Within DFT-HSE06, CuGeAsSe [Pmn21, #31] (temperature: 300) is found to have a fractional four-phonon scattering rate Γ4/Γ_tot of heat-carrying phonons at room temperature from the HSE06 Boltzmann transport equation (BTE) of 13.1 % and a thermal-conductivity-weighted median phonon mean free path at room temperature from HSE06 BTE calculations of 163.5 nm.
PdVO3 [P-1, #2] (temperature: 300) was studied in DFT-HSE06, where its fractional four-phonon scattering rate Γ4/Γ_tot of heat-carrying phonons at room temperature from the HSE06 Boltzmann transport equation (BTE) equals 6.5 % and its thermal-conductivity-weighted median phonon mean free path at room temperature from HSE06 BTE calculations equals 55.7 nm.
TiV2O4 [Fd-3m, #227] (temperature: 300) was studied in DFT-HSE06, where its fractional four-phonon scattering rate Γ4/Γ_tot of heat-carrying phonons at room temperature from the HSE06 Boltzmann transport equation (BTE) equals 7.6 % and its thermal-conductivity-weighted median phonon mean free path at room temperature from HSE06 BTE calculations equals 83.9 nm.
FeVO4-II (temperature: 300) was studied in DFT-HSE06, where its fractional four-phonon scattering rate Γ4/Γ_tot of heat-carrying phonons at room temperature from the HSE06 Boltzmann transport equation (BTE) equals 5.1 % and its thermal-conductivity-weighted median phonon mean free path at room temperature from HSE06 BTE calculations equals 30.4 nm.
Cs2MnTe2 [Ibam, #72] (temperature: 300) was studied in DFT-HSE06, where its fractional four-phonon scattering rate Γ4/Γ_tot of heat-carrying phonons at room temperature from the HSE06 Boltzmann transport equation (BTE) equals 16.3 % and its thermal-conductivity-weighted median phonon mean free path at room temperature from HSE06 BTE calculations equals 12.3 nm.
Within DFT-HSE06, CaNiAs2O7 [P-1, #2] (temperature: 300) is found to have a fractional four-phonon scattering rate Γ4/Γ_tot of heat-carrying phonons at room temperature from the HSE06 Boltzmann transport equation (BTE) of 15.0 % and a thermal-conductivity-weighted median phonon mean free path at room temperature from HSE06 BTE calculations of 10.9 nm.
Within DFT-HSE06, CuMnO2 [C2/m, #12] (temperature: 300) is found to have a fractional four-phonon scattering rate Γ4/Γ_tot of heat-carrying phonons at room temperature from the HSE06 Boltzmann transport equation (BTE) of 13.0 % and a thermal-conductivity-weighted median phonon mean free path at room temperature from HSE06 BTE calculations of 93.7 nm.
Within DFT-HSE06, In3GaSb4 [P-43m, #215] (temperature: 300) is found to have a fractional four-phonon scattering rate Γ4/Γ_tot of heat-carrying phonons at room temperature from the HSE06 Boltzmann transport equation (BTE) of 17.6 % and a thermal-conductivity-weighted median phonon mean free path at room temperature from HSE06 BTE calculations of 210.9 nm.
Within DFT-HSE06, double perovskite Ba2NiMoO6 [Fm-3m] (temperature: 300) is found to have a fractional four-phonon scattering rate Γ4/Γ_tot of heat-carrying phonons at room temperature from the HSE06 Boltzmann transport equation (BTE) of 8.1 % and a thermal-conductivity-weighted median phonon mean free path at room temperature from HSE06 BTE calculations of 27.9 nm.
MgPdTe [F-43m] (temperature: 300) was studied in DFT-HSE06, where its fractional four-phonon scattering rate Γ4/Γ_tot of heat-carrying phonons at room temperature from the HSE06 Boltzmann transport equation (BTE) equals 14.2 % and its thermal-conductivity-weighted median phonon mean free path at room temperature from HSE06 BTE calculations equals 35.6 nm.
Within DFT-HSE06, CuPtF6 [P-1, #2] (temperature: 300) is found to have a fractional four-phonon scattering rate Γ4/Γ_tot of heat-carrying phonons at room temperature from the HSE06 Boltzmann transport equation (BTE) of 10.5 % and a thermal-conductivity-weighted median phonon mean free path at room temperature from HSE06 BTE calculations of 9.9 nm.
MgHg4Te5 [I-4m2] (temperature: 300) was studied in DFT-HSE06, where its fractional four-phonon scattering rate Γ4/Γ_tot of heat-carrying phonons at room temperature from the HSE06 Boltzmann transport equation (BTE) equals 37.8 % and its thermal-conductivity-weighted median phonon mean free path at room temperature from HSE06 BTE calculations equals 52.2 nm.
GdTiTaO6 [P312, #149] (temperature: 300) was studied in DFT-HSE06, where its fractional four-phonon scattering rate Γ4/Γ_tot of heat-carrying phonons at room temperature from the HSE06 Boltzmann transport equation (BTE) equals 15.6 % and its thermal-conductivity-weighted median phonon mean free path at room temperature from HSE06 BTE calculations equals 8.1 nm.
MnPd3O6 [Cmmm, #65] (temperature: 300) was studied in DFT-HSE06, where its fractional four-phonon scattering rate Γ4/Γ_tot of heat-carrying phonons at room temperature from the HSE06 Boltzmann transport equation (BTE) equals 7.9 % and its thermal-conductivity-weighted median phonon mean free path at room temperature from HSE06 BTE calculations equals 116.3 nm.
Within DFT-HSE06, Cu3MgV4O14 [P1] (temperature: 300) is found to have a fractional four-phonon scattering rate Γ4/Γ_tot of heat-carrying phonons at room temperature from the HSE06 Boltzmann transport equation (BTE) of 27.9 % and a thermal-conductivity-weighted median phonon mean free path at room temperature from HSE06 BTE calculations of 12.9 nm.
BiMoO4 [P-1, #2] (temperature: 300) was studied in DFT-HSE06, where its fractional four-phonon scattering rate Γ4/Γ_tot of heat-carrying phonons at room temperature from the HSE06 Boltzmann transport equation (BTE) equals 17.7 % and its thermal-conductivity-weighted median phonon mean free path at room temperature from HSE06 BTE calculations equals 4.7 nm.
Within DFT-HSE06, Ba2SrY2Cu2PtO10 [C2/m, #12] (temperature: 300) is found to have a fractional four-phonon scattering rate Γ4/Γ_tot of heat-carrying phonons at room temperature from the HSE06 Boltzmann transport equation (BTE) of 8.6 % and a thermal-conductivity-weighted median phonon mean free path at room temperature from HSE06 BTE calculations of 14.0 nm.
BiMg2MnO6 [P1, #1] (temperature: 300) was studied in DFT-HSE06, where its fractional four-phonon scattering rate Γ4/Γ_tot of heat-carrying phonons at room temperature from the HSE06 Boltzmann transport equation (BTE) equals 5.0 % and its thermal-conductivity-weighted median phonon mean free path at room temperature from HSE06 BTE calculations equals 62.1 nm.
Within DFT-HSE06, Mo2O3 [R-3c] (temperature: 300) is found to have a fractional four-phonon scattering rate Γ4/Γ_tot of heat-carrying phonons at room temperature from the HSE06 Boltzmann transport equation (BTE) of 0.8 % and a thermal-conductivity-weighted median phonon mean free path at room temperature from HSE06 BTE calculations of 87.6 nm.
Within DFT-HSE06, CaFeOSe [Pnma, #62] (temperature: 300) is found to have a fractional four-phonon scattering rate Γ4/Γ_tot of heat-carrying phonons at room temperature from the HSE06 Boltzmann transport equation (BTE) of 8.0 % and a thermal-conductivity-weighted median phonon mean free path at room temperature from HSE06 BTE calculations of 55.7 nm.
B-site ordered inverse spinel NiFe2O4 [P4122, #91] (temperature: 300) was studied in DFT-HSE06, where its fractional four-phonon scattering rate Γ4/Γ_tot of heat-carrying phonons at room temperature from the HSE06 Boltzmann transport equation (BTE) equals 3.7 % and its thermal-conductivity-weighted median phonon mean free path at room temperature from HSE06 BTE calculations equals 220.8 nm.
Cu2BeGeTe4 [I-42m, #121] (temperature: 300) was studied in DFT-HSE06, where its fractional four-phonon scattering rate Γ4/Γ_tot of heat-carrying phonons at room temperature from the HSE06 Boltzmann transport equation (BTE) equals 15.1 % and its thermal-conductivity-weighted median phonon mean free path at room temperature from HSE06 BTE calculations equals 197.9 nm.
Within DFT-HSE06, Cu2VO3(AsO4) [Cc, #9] (temperature: 300) is found to have a fractional four-phonon scattering rate Γ4/Γ_tot of heat-carrying phonons at room temperature from the HSE06 Boltzmann transport equation (BTE) of 28.4 % and a thermal-conductivity-weighted median phonon mean free path at room temperature from HSE06 BTE calculations of 11.1 nm.
CuNbO3F [P-1, #2] (temperature: 300) was studied in DFT-HSE06, where its fractional four-phonon scattering rate Γ4/Γ_tot of heat-carrying phonons at room temperature from the HSE06 Boltzmann transport equation (BTE) equals 14.1 % and its thermal-conductivity-weighted median phonon mean free path at room temperature from HSE06 BTE calculations equals 23.5 nm.
Within DFT-HSE06, Sc7In3N2 [I4/mmm] (temperature: 300) is found to have a fractional four-phonon scattering rate Γ4/Γ_tot of heat-carrying phonons at room temperature from the HSE06 Boltzmann transport equation (BTE) of 5.6 % and a thermal-conductivity-weighted median phonon mean free path at room temperature from HSE06 BTE calculations of 62.3 nm.
Ni2Ge3O8 [C2/m, #12] (temperature: 300) was studied in DFT-HSE06, where its fractional four-phonon scattering rate Γ4/Γ_tot of heat-carrying phonons at room temperature from the HSE06 Boltzmann transport equation (BTE) equals 3.3 % and its thermal-conductivity-weighted median phonon mean free path at room temperature from HSE06 BTE calculations equals 98.3 nm.
Within DFT-HSE06, Ti2VO4 [C2/m, #12] (temperature: 300) is found to have a fractional four-phonon scattering rate Γ4/Γ_tot of heat-carrying phonons at room temperature from the HSE06 Boltzmann transport equation (BTE) of 3.3 % and a thermal-conductivity-weighted median phonon mean free path at room temperature from HSE06 BTE calculations of 40.7 nm.
Ca2LaRuO6 [P21, #4] (temperature: 300) was studied in DFT-HSE06, where its fractional four-phonon scattering rate Γ4/Γ_tot of heat-carrying phonons at room temperature from the HSE06 Boltzmann transport equation (BTE) equals 15.2 % and its thermal-conductivity-weighted median phonon mean free path at room temperature from HSE06 BTE calculations equals 27.6 nm.
BaMn2O(AsO4)2 [C2, #5] (temperature: 300) was studied in DFT-HSE06, where its fractional four-phonon scattering rate Γ4/Γ_tot of heat-carrying phonons at room temperature from the HSE06 Boltzmann transport equation (BTE) equals 7.8 % and its thermal-conductivity-weighted median phonon mean free path at room temperature from HSE06 BTE calculations equals 20.5 nm.
Within DFT-HSE06, Mg4VO5 [C2/m, #12] (temperature: 300) is found to have a fractional four-phonon scattering rate Γ4/Γ_tot of heat-carrying phonons at room temperature from the HSE06 Boltzmann transport equation (BTE) of 6.3 % and a thermal-conductivity-weighted median phonon mean free path at room temperature from HSE06 BTE calculations of 47.0 nm.
Within DFT-HSE06, AlVO3 [R-3, #148] (temperature: 300) is found to have a fractional four-phonon scattering rate Γ4/Γ_tot of heat-carrying phonons at room temperature from the HSE06 Boltzmann transport equation (BTE) of 2.6 % and a thermal-conductivity-weighted median phonon mean free path at room temperature from HSE06 BTE calculations of 48.0 nm.
Bi3Te2Se [P-3m1] (temperature: 300) was studied in HSE06+D3, where its fractional four-phonon scattering rate Γ4/Γ_tot of heat-carrying phonons at room temperature from the HSE06 Boltzmann transport equation (BTE) equals 10.9 % and its thermal-conductivity-weighted median phonon mean free path at room temperature from HSE06 BTE calculations equals 15.7 nm.